Compound	Space group	System	Theory	Remark	Surface energy σ [J m⁻²]
Zn2GeO4(110)	I-42d, No. 122	10.1 Å thick film	PBEsol	-	0.96
In5P3Bi2(100)	I-4m2, No. 119	8.8 Å thick film	r2SCAN	doubtful: it includes the strain energy of another functional's geometry	0.44